DD-PBE0 on HSE06 geometries gives a pair made of Al at a substitutional site and In at a substitutional site (Al(Si)–In(Si)) in Si (charge -1, spin 1/2, about C3v symmetry, nucleus: Si with 3 Si at 2.34 to 2.35 Å and 1 Al at 2.39 Å, 2.39 Å from the atom with the most spin, mean of 3 alike) (remark: the isotropic part lacks core polarization) an isotropic ²⁹Si hyperfine parameter A_iso of -5.93 MHz and a b(²⁹Si) (A∥ = a + 2b) of -2.38 MHz.